Simulation summary

transition-state theory on rev-vdW-DF2//r2SCAN+rVV10 gives the reaction Hf(NMe2)4 → C8H23HfN4* + H* (by C-H scission; Hf(NMe2)4 = tetrakis(dimethylamido)hafnium) at a full inhibitor layer of butylsilane (bound by SiH3(nBu) → SiC4H11* + ½ H2; 4.7 per nm²) on clean (110) surface of tungsten (at a gas pressure of 10 Pa, in a 1.48 nm² simulation cell) (remark: not checked against measurements; a product has no bond to the surface, and might desorb; assumes that the H is carried off; with estimated vibrations) a log10 of the net rate per site in s⁻¹ at 150 °C, for this reaction in the absence of competing ones of -33.1, a log10 of the net rate per site in s⁻¹ at 250 °C, for this reaction in the absence of competing ones of -28.1 and a log10 of the net rate per site in s⁻¹ at 350 °C, for this reaction in the absence of competing ones of -24.6.

optB88-vdW//r2SCAN+rVV10 predicts that the reaction [C6H6N]* + ZrCp(NMe2)3 → NMe2* + [C6H6N]Zr(C5H5)(NMe2)2 (ZrCp(NMe2)3 = (cyclopentadienyl)tris(dimethylamido)zirconium) at a full inhibitor layer of aniline (bound by aniline → C6H6N* + ½ H2; 4.5 per nm²) on pristine (100) surface of TiN (A = 1.78 nm² per cell) (remark: not checked against measurements; from a constrained structure, not a true saddle) has a transition-state level, with the zero of energy at the separated reactants of 4.97 eV.

transition-state theory on HSE06-D3(BJ)//r2SCAN+rVV10 gives tetrakis(dimethylamido)hafnium adsorbed on a full inhibitor layer of aniline (bound by aniline → C6H6N* + H*; 1.7 per nm²) on bare amorphous HfO2 (1.19 nm² cell, gas at 10 Pa) (remark: not checked against measurements; one patch of a glass that a learned potential made; with estimated vibrations) a common logarithm of the fraction of sites occupied by the intact molecule at equilibrium at 250 °C, disregarding reactions of -1.8.

rev-vdW-DF2//r2SCAN+rVV10 predicts that the reaction Al(iBu)3 → AlC8H18* + C4H8* + H* (in which further bonds part too; Al(iBu)3 = triisobutylaluminium) on clean (111) surface of copper (A = 1.48 nm² per cell) (remark: r2SCAN+rVV10 missed its lab check on barriers; a lower path may exist) has a transition-state energy relative to the adsorbed state of 0.90 eV and a transition-state level, with the zero of energy at the separated reactants of -0.46 eV.

r2SCAN+rVV10 gives the reaction [C5H7O2]* + MoF6 → F* + [C5H7O2]MoF5* at a full inhibitor layer of acetylacetone (enol) (bound by Hacac → C5H7O2* + ½ H2; 3.3 per nm²) on bare Mo(110) (1.54 nm² cell) a length of the reacting Mo–O bond in the transition-state structure of 2.18 Å, a shorter of the two reacting Mo-F distances at the TS of 2.22 Å and a larger reactive Mo-F separation at the transition state of 2.48 Å.

r2SCAN+rVV10 gives the reaction MoF6 → MoF5* + F* on clean (10-10) surface of ruthenium (A = 0.92 nm² per cell) (remark: not checked against measurements; r2SCAN+rVV10's magnetism here may be an artefact) an adsorbed-product state energy with respect to the isolated reactants (with annealing of the surface) of -3.92 eV.

transition-state theory on rev-vdW-DF2//r2SCAN+rVV10 predicts that the reaction O-[C10H23Si]* + HfCl4 → O-HfCl3* + [C10H23Si]Cl at a full inhibitor layer of (dimethylamino)dimethyl(octyl)silane (bound by SiMe2(nOct)(NMe2) + H* → SiC10H23* + C2H7N; 2.8 per nm²), less one molecule per cell, on a-SiO2 with a surface OH coverage of 4.1 per nm² (at a gas pressure of 10 Pa, in a 1.45 nm² simulation cell) (remark: not checked against measurements; an unconfirmed saddle; one patch of a glass that a learned potential made; the reference layer relaxed to a lower form; the separated products may be too high; the slab has a lower form; with estimated vibrations) has a log10 of the net rate per site in s⁻¹ at 150 °C, for this reaction in the absence of competing ones of -16.7, a log10 of the net rate per site in s⁻¹ at 250 °C, for this reaction in the absence of competing ones of -13.6 and a log10 of the net rate per site in s⁻¹ at 350 °C, for this reaction in the absence of competing ones of -11.5.

transition-state theory on r2SCAN+rVV10 gives the reaction SiCl4 → SiCl3* + Cl* on adsorbate-free Si(100) with p(2×2) dimer buckling (at a gas pressure of 10 Pa, in a 1.18 nm² simulation cell) (remark: this method missed its lab check on sticking probabilities; a lower path may exist; the path was followed in a higher electronic state) an activation energy of the reaction from the adsorbed state, from the local Arrhenius slope at 250 °C of 0.34 eV and a log₁₀ of the Arrhenius prefactor for the surface reaction starting from the adsorbed state, in s⁻¹, at 250 °C of 12.2.

r2SCAN+rVV10 predicts that trimethylindium adsorbed on a full inhibitor layer of (dimethylamino)trimethylsilane (bound by SiMe3(NMe2) + H* → SiC3H9* + C2H7N; 2.7 per nm²), less one molecule per cell, on amorphous Al2O3 with 7.2 OH per nm² (1.11 nm² cell) (remark: not checked against measurements; one patch of a glass that a learned potential made; the slab has a lower form) has an adsorption energy of the intact molecule, negative when bound of -1.32 eV.

transition-state theory on rev-vdW-DF2//r2SCAN+rVV10 predicts that the reaction MoF6 → MoF5* + F* on pristine (110) surface of NiAl (at a gas pressure of 10 Pa, in a 0.92 nm² simulation cell) (remark: this method missed its lab check on sticking probabilities; a higher saddle may lie on the way; a lower path may exist; other bonds change too; the adsorbed molecule has a nearly broken bond) has an activation energy of the reaction from the adsorbed state, from the local Arrhenius slope at 250 °C of 0.03 eV and a log10 of the first-order rate constant for reaction of the adsorbed species, in s⁻¹, at 250 °C of 12.6.

RPBE//r2SCAN+rVV10 predicts that the reaction HfCp2Cl2 → Hf(C5H5)Cl2* + C5H5* (with further changes of bonds; HfCp2Cl2 = dichlorobis(cyclopentadienyl)hafnium) on disordered RuO2 layer on Ru(0001), with 3.8 OH per nm² (a model of ruthenium's native oxide) (1.57 nm² cell) (remark: r2SCAN+rVV10 missed its lab check on barriers; a lower path may exist; includes a rearrangement of the surface; its electronic state is in doubt; one patch of a glass that a learned potential made; other bonds change too) has a transition-state energy relative to the adsorbed state of 1.04 eV.

transition-state theory on HSE06-D3(BJ)//r2SCAN+rVV10 predicts that the reaction Ru(chd)(CO)2* + H2 → Ru(chd)(CO)2(H2) (which leaves the surface) on amorphous MoO3 with 4.1 OH per nm² (a model of molybdenum's native oxide), carrying the product of Ru(chd)(CO)3 → Ru(chd)(CO)2* + CO (at a gas pressure of 10 Pa, in a 1.46 nm² simulation cell) (remark: not checked against measurements; a spin crossing wasn't calculated; its electronic state is in doubt; no saddle was found; one patch of a glass that a learned potential made; the barrier from the intact adsorbed state is unknown; the precursor's own reaction is doubtful) has a log10 of the net rate per site in s⁻¹ at 150 °C, for this reaction in the absence of competing ones of -2.6, a log10 of the net rate per site in s⁻¹ at 250 °C, for this reaction in the absence of competing ones of -0.5, a log10 of the net rate per site in s⁻¹ at 350 °C, for this reaction in the absence of competing ones of 0.8 and a log10 of the net rate per site in s⁻¹ at 450 °C, for this reaction in the absence of competing ones of 1.8.